Simulation summary

At the r²SCAN+rVV10 with HSE06 band edges level, Pnnm Pd2B(101) on P6322 BaAl2O4(10-10) (remark: this method failed a lab check: a barrier's change between two metals on one substrate) shows an electron barrier of 2.11 eV and a hole barrier of 3.52 eV.
At the r²SCAN+rVV10 with HSE06 band edges level, AlInN2(010) [wurtzite (10-10)] deposited on AgInO2(11-20) shows a valence offset (film less substrate) of 0.482 eV and a conduction offset (film less substrate) of 1.38 eV.
According to r²SCAN+rVV10, the Bi2OS2(001)/Ge(110) interface, lattice match 2 has a work of separation of 0.703 J/m², a shortest distance across of 2.32 Å and an interface dipole of -0.346 eV.
At the r²SCAN+rVV10 level, the Ag(111)/Sn2S3(101) interface, lattice match 2 (remark: this method failed a lab check: work of separation) shows a work of separation of 0.412 J/m².
At the r²SCAN+rVV10 with HSE06 band edges level, Pm-3n V3Si(111) on P63/mmc MoS2(0001) (remark: this method failed a lab check: a barrier's change between two metals on one substrate) shows an electron barrier of 0.797 eV and a hole barrier of 0.650 eV.
At the r²SCAN+rVV10 level, MoTe2/WSeTe bilayer shows a binding energy of 17.3 meV/Å², a spacing of 3.92 Å and an interface dipole of 0.0647 eV.
According to r2SCAN meta-GGA, Mo in Al at 500 K has a volume added per dissolved atom of -2.62 Å³.
At the r²SCAN+rVV10 level, the PtTe bilayer (remark: this method failed a lab check: work of separation) shows a work of separation of 0.709 J/m².
According to r²SCAN+rVV10, the Ti8C5(01-12)/DyCl3(001) interface (remark: this method failed a lab check: work of separation) has a work of separation of 0.585 J/m².
According to r2SCAN meta-GGA, CdPd on amorphous HfO2 (remark: a learned potential made the glass) has a work function of the parted electrode of 3.94 eV and a unrelaxed work of separation of 0.805 J/m².
According to a dielectric-dependent hybrid+SOC, β-Al1.5Ga0.5O3/β-Al0.75Ga1.25O3 on β-Al1.5Ga0.5O3(001) (remark: this method failed a lab check: barrier for holes) has a hole barrier from the first layer into the second of -0.189 eV.
According to r²SCAN+rVV10, the TiN(100)/InGaAs2(001) [zincblende (100)] interface has a shortest distance across of 2.08 Å and an interface dipole of -1.48 eV.